Compound	Space group	Case	observed	Method	Remark	Result
MgGeP2O8	C2/m	+2% uniaxial strain along [001], other dimensions held	-	DFT-PBEsol	-	computed VBM–CBM gap 3.41 eV
Zr3NbSi4	Pm	-	-	DFT-HSE06	-	computed VBM–CBM gap 0.00 eV
GaIn4As3P2	R3m	-	-	PET-OMat-S (machine-learned potential)	without LO-TO splitting	maximum zone-center phonon frequency (no LO-TO splitting) 309 1/cm
rhombohedral tungsten disulfide	-	+3.6% uniaxial strain along [11-20]	unstrained WS2 (3R, R3m): optical gap = 2.07 eV	HSE06+D3(BJ)	-	computed VBM–CBM gap 1.38 eV
Fe4RuIrAl6	I4/mmm	-	-	DFT-HSE06	-	density of states within about 0.4 eV of the Fermi energy 0.294 states/eV per atom; spin polarisation in the vicinity of the Fermi level -32.00 %; largest on-site spin moment 2.756 μB
GaScAl3N5	P1	-	-	DFT-HSE06	-	Γ-point frequency of the computational cell's topmost phonon branch 711.6 1/cm; energy of mixing ΔE_mix (reference states: GaAl4N5 and GaSc4N5, both in space group I-4) 36.13 meV per atom
YSbO3	R3m	-	-	DFT-PBEsol	-	reciprocal of the direction-averaged inverse hole effective mass 2.092 m0; Hill shear modulus 23.95 GPa; VRH Young's modulus 64.47 GPa; Γ-point frequency of the computational cell's topmost phonon branch 700.2 1/cm; Poisson's ratio (Voigt–Reuss–Hill average) 0.346; longitudinal sound speed in the polycrystalline material 4.541 km/s
TaNb3C2N2	P3m1	-	-	vdW-DF-cx	-	density of states within about 0.2 eV of the Fermi energy 0.514 states/eV per atom